First-principles data

According to MACE-MPA-0 (machine-learned potential), the (001) surface of Fe2Pt2PdNi2 [C2/m] (11.7 Å film) has a surface energy of 2.1 J/m^2.

At the r²SCAN+D3(BJ) level, a V_{Mg}^0 center (site 2 of 4) in Mg9In2Sn [P4/mmm, #123] (24-atom simulation cell, with respect to the elemental phases) shows a ΔEf of 0.9 eV.

According to r²SCAN+D3(BJ), a V_{N}^0 center in Sr5IrSnN2 [P4/mmm, #123] (periodic cell with 36 atoms) (remark: not the ground state) has a density of electronic states g(E) within roughly 0.4 eV on either side of the Fermi level of 0.323 states/eV per atom, a spin polarization near EF of -1.42 %, a total magnetic moment per cell of 7.825 Bohr magnetons and a maximum spin magnetic moment on a single atom of 0.783 Bohr magnetons.

According to HSE12, TiTa3Nb2C3 [P3m1, #156] has a density of electronic states g(E) within roughly 0.4 eV on either side of the Fermi level of 0.293 states/eV per atom.

According to r²SCAN+D3(BJ)-ATM, a neutral N interstitial in TaNb6In [Pm-3] (32-atom cell, from the pure elements) (remark: doubtful: it includes the strain energy of another functional's geometry) has a ΔEf of -1.5 eV.

At the SCAN+rVV10 level, a Cu_{i}^0 center in Cs2AgAs [Cmcm, #63] (32-atom simulation cell, with respect to the elemental phases) (remark: doubtful: it includes the strain energy of another functional's geometry) shows a ΔEf of 1.8 eV.

According to PBEsol, a Ru_{Mg} center in Mg2Si [Fm-3m, #225] (on 1 of 32 sublattice sites) has a calculated E_LUMO − E_HOMO of 0.000 eV.

According to HSE06, the (110) surface of CdGeN2 [I-42d] (6.9 Å film) has a calculated band-gap energy of 2.0 eV.